Simulation summary

| crystal | symmetry | case | functional | remark | result |
|---|---|---|---|---|---|
| Zn4PdSc | F-43m | Pd_Sc^{0}, 24-atom supercell, referenced to the pure elements | PBEsol | - | E_form -0.05 eV |
| ZnCd2Te3 | Cc | - | LDA | - | calculated max. energy gap near E_F 0.669 eV; calculated ε(lowest unoccupied) − ε(highest occupied) 0.669 eV |
| Zn3Hg2S4Se | I-4m2 | Zn_Hg^{0}, 30-atom supercell, referenced to the pure elements | PET-OMat-S (machine-learned potential) | - | E_form -1.34 eV |
| Ga4BAs3Sb2(11-20) surface | R3m | film 6.0 angstroms in thickness | r²SCAN | - | average nearest-neighbor distance 2.391 Å; film thickness t from the outermost nuclear positions 4.901 Å; shortest interatomic distance d_min 2.247 Å |
| Zn3Cd2Mg2O7 | R3m | Zn_Mg^{0} (site 2 of 2), 42-atom supercell, referenced to the pure elements | r²SCAN | - | E_form 2.37 eV |
| ZrSi2 | C2/c | Cd substituting for Zr, 1 in 10 | MS-B86bl | - | density of states within about 0.4 eV of the Fermi energy 0.231 states/eV per atom |
| IrTaSi | Pnma | Nb_Ta, 1 out of 8 | HSE06 | - | density of states within about 0.4 eV of the Fermi energy 0.182 states/eV per atom |
| HfPt2S3Se3 | Cm | sheet, 3 layers | r2SCAN+D3(BJ) | - | conduction-band effective mass 0.77 mₑ |
| CoSe | R-3m | sheet, 1 layer | r²SCAN | doubtful: it includes the strain energy of another functional's geometry | E_f -0.13 eV atom⁻¹ |
| PbSnS2 | Pmmn | - | PBEsol | - | mean atomic volume 24.5 A^3/atom |
| Sr3SeTe2 | P-3m1 | - | HSE06 | - | directionally averaged hole effective mass (harmonic mean) 0.399 mₑ |
| Rb2AsOF5(100) surface | I4mm | film 8.9 angstroms in thickness | N12 | - | electron affinity (EA) 2.67 eV |
| La5IrGa2 | Pbam | neutral La vacancy (next to 2 Ir), 32-atom cell, from the pure elements | HSE06 | doubtful: it includes the strain energy of another functional's geometry | E_form 1.91 eV |
| WHfS4(100) surface | P2_1 | film 5.6 angstroms in thickness | PET-MAD-S 1.6 (machine-learned potential) | - | surface energy 0.01 J m⁻² |
| ZnNiYSi2(100) surface | I-4m2 | film 5.9 angstroms in thickness | r²SCAN | - | density of states within about 0.2 eV of the Fermi energy 0.539 states/eV per atom |
| Ga2ZnRuSc4(10-10) surface | R-3m | film 6.7 angstroms in thickness | HSE06 | - | density of states within about 0.2 eV of the Fermi energy 0.441 states/eV per atom |
| AlYCO(11-20) surface | P6_3mc | film 3.4 angstroms in thickness | N12-SX | - | calculated minimum direct band gap 2.338 eV |
| In2Ga3P5 | C2 | neutral P interstitial, 30-atom cell | r²SCAN | - | maximum host-atom displacement 1.002 Å |
| ditantalum carbide(11-20) surface | P-31m | film 10.7 angstroms in thickness | PBEsol | - | surface energy 3.94 J m⁻² |
| ZnHgCdSe3(010) surface | Cm | film 8.4 angstroms in thickness | PBEsol | - | ionisation energy 5.56 eV |
| HfAsP(100) surface | P4/nmm | film 7.2 angstroms in thickness | PBEsol | - | surface energy 1.63 J m⁻² |
| Ta2Ru3IrAl2 | P4mm | (110) surface, 4.3 Å film | PET-OMAD-S (machine-learned potential) | - | surface energy 2.24 J m⁻² |
| Mg6In2Ga | P-62m | (10-10) surface, 13.9 Å film | PBEsol | - | WF 3.93 eV |
| rock salt magnesium telluride | - | - | MS1 | - | E_onset (α = 10 μm⁻¹) 2.839 eV; power reflection coefficient at 589 nm 27.61 %; n(589 nm) 3.215; 589 nm extinction coefficient 0.000; n(193 nm) 1.587; 193 nm extinction coefficient 2.770 |
| HfSnS4 | C2/m | neutral Hf vacancy, 36-atom cell, from the pure elements | r2SCAN+D3(BJ) | - | E_form 7.75 eV |
| Sr2SiO4 | Fddd | - | r²SCAN | - | conduction-band effective mass 0.43 mₑ |
| Y3Ni2Zn | P4/mmm | - | PET-OMat-S (machine-learned potential) | - | E_f -0.38 eV atom⁻¹ |
| Pt2Ir3La | P6/mmm | Co_Pt, 1 out of 12 | r²SCAN | - | cell parameter a 5.366 Å; length of lattice vector c 4.322 Å; average distance from the impurity site to the 6 nearest atoms 2.606 Å; ΔV/V (per-atom volumes) -0.525 % |
| MgZr2Au3 | P4/mmm | - | EAM (force field) | doubtful: it relaxed to a cell whose proportions differ from the given one's by over 8% | mean atomic volume 20.6 A^3/atom |
| Ru5Cr | Cm | - | r²SCAN | - | mean atomic volume 13.2 A^3/atom |
| Zr2HfCa3N6(100) surface | C2/m | film 21.1 angstroms in thickness | HSEsol | - | ionisation energy 3.86 eV |
| MgCa3S3O | Amm2 | - | PBEsol | doubtful: the cell and its end members may not have kept one structure | formation energy referenced to the Cmmm phases of Ca3MgO4 and Ca3MgS4 72.21 meV per atom |